First-principles data

| Crystal | Space group | Theory | Remark | Energy of mixing ΔE_mix (reference states: SnN2 and SnP2, both in space group Pa-3) [meV atom⁻¹] |
|---|---|---|---|---|
| Sn2PN3 | P21 | DFT (PBEsol) | doubtful: the cell and its end members may not have kept one structure | 125.6 |